First-principles data

We ran DFT-r2SCAN on Lu2Au in #189 (ISPIN = 1) and found that its average volume per atom is 24.4 Å³ per atom.